BiLa6Zn5 (#65)
functional: r2SCAN
states at Fermi level with spin-orbit coupling: 0.70 per eV per atom

Pd7SnSi2 (I4/mmm)
functional: r2SCAN
states at Fermi level with spin-orbit coupling: 0.30 per eV per atom

Mg3Ag3AuZn2 (P-62m)
functional: r2SCAN
states at Fermi level with spin-orbit coupling: 0.26 per eV per atom

Li4PbSnSr2 (#25)
functional: r2SCAN
states at Fermi level with spin-orbit coupling: 0.08 per eV per atom